{"compound": "monoclinic Au3Sn4", "space_group": "C2/m", "method": "DFT-PBEsol", "elastic Debye temperature [K]": 143.6}
{"compound": "tetragonal MgTaRu2", "space_group": "P4/mmm", "method": "DFT-PBEsol", "elastic Debye temperature [K]": 388.2}